First-principles data

[r²SCAN] ordered MgTe0.2Se0.8 (I4/mmm, #139): calculated least direct gap = 2.18 eV
[r2SCAN+rVV10] (100)-oriented Ag2AlCdCsS4 surface (P2/c, #13): ionization potential = 3.96 eV
[r²SCAN] Co4Fe5 (I4/mmm, #139): density = 8.33 g/cm³, energy above competing phases = 53 meV/atom, cohesive energy = 4.85 eV/atom, states at Fermi level = 0.43 per eV per atom
[HSE06] Al4C5Zr2 (R-3m, #166): calculated band gap = 0.00 eV
[r²SCAN] Al2Ca3P4 (C2/c, #15): volume = 22.3 Å³/atom
[r²SCAN] (301)-oriented GeNa2Te4Zn surface (I-4, #82) (remark: perhaps lowered by a distortion): surface energy = 0.26 J/m2
[r²SCAN] (010)-oriented Mo2O11V2 surface (Pmn2_1, #31): surface energy = 0.20 J/m2
[r²SCAN] Co3Ni2Pt (C2/m, #12): formation energy = -0.06 eV/atom
[r²SCAN] ZrTi11O24 (Cm): formation energy = -3.35 eV/atom
[DD-r2SCANH with spin-orbit coupling] Al2InNaSe4 (I422, #97): excess of the least direct gap over the band gap by DD-r2SCANH = 0.00 eV
[r²SCAN] AsBa35GdGe15O4 (Pm, #6): calculated band gap = 0.00 eV
[r²SCAN] CaTiN2 (Cmc21), (010) surface: adsorption energy of whole H2 in r2SCAN = -0.18 eV
[r²SCAN] (134)-oriented Mg2Mo3N8Ta2 surface (Cmcm, #63): surface energy = 2.46 J/m2
[r2SCAN+rVV10] Pb2InTe2Br (P21/m), (100) surface: surface energy = 0.23 J/m2
[r²SCAN] BMoW (Fmmm, #69): density = 13.18 g/cm³, energy above competing phases = 47 meV/atom, cohesive energy = 6.89 eV/atom, states at Fermi level = 0.60 per eV per atom
[PBEsol] Ge5N8Sr2 (Cc, #9): shear modulus = 62 GPa, Young's modulus = 160 GPa
[r²SCAN] MnNi2Si (Fm-3m, #225): formation energy = -0.44 eV/atom
[r²SCAN] InN3Sr3 (P6_3/m, #176), neutral indium vacancy defect (Vac_In) (remark: unsure): change of the net moment by a vacancy = 0.00 μB
[r²SCAN] B4MnW2 (Immm, #71): formation energy = -0.30 eV/atom
[r2SCANh] TlCuMg17Cd5S24 (P1): calculated band gap with spin-orbit coupling = 1.70 eV, density = 3.01 g/cm³, energy above competing phases = 35 meV/atom
[r²SCAN] (10-10)-oriented Hf3Mg2O8 surface (P6_3mc, #186): adsorption energy of whole H2 in r2SCAN = -0.19 eV
[r2SCAN+rVV10] D019 MgCd3 (P63/mmc), (11-20) surface: surface energy = 0.81 J/m2
[DD-RSH-CAM with spin-orbit coupling] wurtzite magnesium selenide (P6_3mc, #186): calculated band gap = 4.51 eV [experiment: MgSe (zinc blende, F-43m): band gap 4.05 eV (300 K)]
[r²SCAN] Ag7NiAl8Te15I (P1), (-111) surface, no spin: surface energy = 0.32 J/m2
[PBEsol] In2N9Zr8 (R-3m, #166): magnetic moment = 0.00 μB/atom
[r2SCAN+rVV10] thallium indium selenide (TlInSe2) (I-42d, #122), (101) facet (remark: perhaps lowered by a distortion): surface energy = 0.48 J/m2
[HSE06] Ba3Ge8O27Si4 (C2, #5): calculated band gap = 5.54 eV
[r²SCAN] AlLa2O10Ta2Tl (C2/c, #15): calculated least direct gap = 3.21 eV
[r2SCANh] BeCa15O20Zn4 (P1, #1): calculated band gap = 4.13 eV
[r2SCAN0] Ba4O6Zr (R-3c, #167): calculated band gap = 5.52 eV
[r2SCAN+rVV10] As2Ca4Se2Te3Zn4 (P-3m1, #164): magnetic moment = 0.00 μB/atom
[r²SCAN] K2BaAl3Si3 (P63/mcm): shear modulus = 31 GPa, Young's modulus = 75 GPa